formula & symmetry & system & theory & remark & ¹¹⁵In isotropic hyperfine constant [MHz] & anisotropic ¹¹⁵In hyperfine interaction constant b (A∥ = a + 2b) [MHz] \\
\hline
InGaZnO4 & P2/m & vacancy of Zn, Ga and Zn ordered in rows, charge +1, spin 1/2, about C1 symmetry, nucleus: In with 6 O at 2.15 to 2.23 Å, 4.69 Å from the atom with the most spin & PBEsol on HSE06 geometries & the state is in doubt; the isotropic part lacks core polarization & -8.71 & 0.31 \\
cubic diindium trioxide & - & indium-site chromium, charge 0, spin 3/2, on the In site with 6 O at a mean 2.18 Å, about S6 symmetry, nucleus: In with 6 O at 2.13 to 2.24 Å, 3.81 Å from the atom with the most spin, mean of 6 alike & r2SCAN on HSE06 geometries & the isotropic part lacks core polarization & 13.6 & 0.49 \\